r2SCAN meta-GGA predicts that the barium tin germanide BaSnGe (Pnma, #62) has an energy of formation of -0.62 eV/atom.